formula  case  method  remark  result
free-standing (001) slab of monoclinic (P21/c) Hf0.5Zr0.5O2 with 2 cation layers  Hf and Zr in alternate planes, bare  LDA on r²SCAN+rVV10 geometries  not checked against measurements; it may have no barrier to the lower form; only metastable  surface energy σ (mean of both faces) 2.07 J m-2; energy above the bulk monoclinic (P21/c) polymorph 1720.7 meV per cation; absolute value of the vacuum-level discontinuity across the film 0.12 eV
free-standing (-111) slab of monoclinic (P21/c) HfO2 with 5 cation layers  at +1.5% biaxial strain, bare  LDA on r²SCAN+rVV10 geometries  not checked against measurements  surface energy σ (mean of both faces, relative to the equally strained crystal) 1.45 J m-2; total energy minus that of the strain-free bulk P21/c structure 446.2 meV per cation; relative energy of the identically strained bulk counterpart (unstrained monoclinic P21/c bulk taken as zero) 40.5 meV per cation; absolute value of the vacuum-level discontinuity across the film 0.00 eV